Calculated properties

Q: What does r2SCAN meta-GGA give for ErNi₄Ag (F-43m, #216) ((001) plane strained biaxially by -1.5%) (remark: doubtful: the run may have ended in a false, metastable or unconverged electronic or spin state)?
A: The DOS within ~0.2 eV of EF is 1.433 states/eV per atom, the spin polarisation in the vicinity of the Fermi level is -78.03 %, the largest local magnetic moment (spin contribution) is 2.713 μB, the strain-induced change in total energy is 98.56 meV atom⁻¹ and the direction-averaged in-plane stress σip (positive for tension) is -4.150 GPa.

Task: estimate the DFT-LDA result for ordered Sn₀.₅Ge₀.₅Te (R-3m, #166).
Answer: volume per atom 27.9 Å^3/atom

Task: estimate the GW (G0W0@LDA) result for cubic CsPbI₃.
Answer: computed VBM–CBM gap 2.00 eV

Task: estimate the PBEsol+D3 result for B8 MgTe.
Answer: bulk modulus B 50 GPa

In the lab, unstrained ZrO2 (phase not stated) shows a band gap of 5.8 eV.
Task: estimate the SCAN result for ZrO2 (I41/amd) (on the lattice of TiO2).
Answer: computed VBM–CBM gap 4.50 eV

Task: estimate the PET-MAD-S 1.6 (machine-learned potential) result for Ag2MgHgAs2S6 (P1) (+0.75% uniaxial strain along [100]).
Answer: volume per atom 22.6 Å^3/atom

Task: estimate the SevenNet-l3i5 (machine-learned potential) result for wurtzite LiF (P = 6 GPa).
Answer: ΔH relative to the NaCl-type structure 53.43 meV atom⁻¹

Q: What does DFT (PBE) give for LiLaMo₂O₈ (I-4, #82) (P = 2 GPa)?
A: The volume per atom is 13.3 Å^3/atom.

Q: What does SevenNet-l3i5 (machine-learned potential) give for Co₃Te₄ (Fd-3m, #227) ((001) plane strained biaxially by +1%)?
A: The volume per atom is 21.4 Å^3/atom.

Q: What does DFT (PBE) give for RuB4 (Pnnm) (+2.4% uniaxial strain along [100])?
A: The unit-cell edge length a is 4.871 Å, the unit-cell parameter b is 5.519 Å, the unit-cell parameter c is 3.090 Å, the crystal density is 5.770 g/cm3, the ⟨dNN⟩ is 1.811 Å and the shortest B–neighbor distance in the first coordination shell is 1.735 Å.

Task: estimate the HSE06 hybrid DFT result for Ba₂TiRuO₆ (Pmm2, #25).
Answer: largest local magnetic moment (spin contribution) 1.380 μB

Q: What does GFN1-xTB (tight binding) give for W₃HfS₈ (P-6m2, #187)?
A: The elastic modulus C44 is 10.09 GPa.